Calculated properties

DFT-r2SCAN predicts that the neutral germanium vacancy in ordered Ge0.25Si0.75O2 (P2/m, #10) (48-atom cell) (remark: doubtful: the moment doesn't fit the electron count, so bands are partly filled on this k-mesh) has a total magnetic moment per cell of 3.754 μB and a largest on-site spin moment of 0.376 μB. optB88-vdW gives the neutral germanium vacancy (site 1 of 3) in ordered Si0.25Ge0.75 (P-6m2, #187) (32-atom cell) (remark: doubtful) a total magnetic moment per cell of 0.335 μB and a largest on-site spin moment of 0.042 μB. DFT-PBEsol predicts that nitrogen-site oxygen (site 7 of 7) in YSc3In3N7 (R3m, #160) (4.76% O) (remark: doubtful: the moment doesn't fit the electron count, so bands are partly filled on this k-mesh) has a total magnetic moment per cell of 0.621 μB and a largest on-site spin moment of 0.059 μB. rev-vdW-DF2 predicts that a neutral B interstitial in Ga2BAs3 (P3m1) (24-atom cell) (remark: doubtful) has a total magnetic moment per cell of 0.001 μB and a largest on-site spin moment of 0.000 μB. DFT-r2SCAN predicts that a neutral N vacancy (site 3 of 6) in AlGaB4N6 (Pm) (24-atom cell) has a total magnetic moment per cell of 0.999 μB and a largest on-site spin moment of 0.314 μB. PBEsol+D3(BJ) predicts that sulfur-site nitrogen in ordered SnS0.5Se1.5 (P3m1, #156) (1 in 4) (remark: doubtful) has a total magnetic moment per cell of 0.222 μB and a largest on-site spin moment of 0.229 μB. DFT-PBE predicts that oxygen-site nitrogen (site 1 of 4) in ordered Hf0.5Ti0.5O2 (Pmn21, #31) (1 in 16) has a total magnetic moment per cell of 1 μB and a largest on-site spin moment of 0.814 μB. DFT-PBEsol gives the neutral scandium vacancy (site 2 of 2) in ordered Sc0.75In0.25N (I4/mmm, #139) (32-atom cell) (remark: doubtful: the moment doesn't fit the electron count, so bands are partly filled on this k-mesh) a total magnetic moment per cell of 1.148 μB and a largest on-site spin moment of 0.150 μB. PBE+D2 predicts that N substituting for O in CaH2O2 (P-3m1) (1 in 12) has a total magnetic moment per cell of 1 μB and a largest on-site spin moment of 0.228 μB. r2SCAN+rVV10 predicts that a neutral H interstitial in Sn2GeSi3N8 (Pm) (28-atom cell) has a total magnetic moment per cell of 1 μB and a largest on-site spin moment of 0.164 μB. r2SCAN+rVV10 predicts that tungsten-site bismuth in 2H-WSe2 (P63/mmc, #194) (1 in 8) (remark: doubtful) has a total magnetic moment per cell of 0.286 μB and a largest on-site spin moment of 0.062 μB. DFT-PBEsol gives a neutral niobium interstitial in ordered Ta1.5Nb0.5O5 (Pm, #6) (28-atom cell) (remark: doubtful: the moment doesn't fit the electron count, so bands are partly filled on this k-mesh) a total magnetic moment per cell of 0.869 μB and a largest on-site spin moment of 0.194 μB. rev-vdW-DF2 gives oxygen-site nitrogen in NbOCl3 (P-421m, #113) (12.5% N) a total magnetic moment per cell of 0.999 μB and a largest on-site spin moment of 0.434 μB. PBEsol0 predicts that the neutral barium vacancy (8-fold site) in Ba3SnS5 (I4/mcm, #140) (36-atom cell) (remark: doubtful) has a total magnetic moment per cell of 2 μB. DFT-PBE predicts that silicon-site aluminum in TiSiO4 (P-6m2, #187) (1 in 6) (remark: doubtful: the moment doesn't fit the electron count, so bands are partly filled on this k-mesh) has a total magnetic moment per cell of 0.781 μB and a largest on-site spin moment of 0.089 μB. DFT-PBE predicts that a neutral Cs vacancy in CsGaS2-mC16 (C2/c) (32-atom cell) (remark: doubtful) has a total magnetic moment per cell of 0.354 μB and a largest on-site spin moment of 0.029 μB.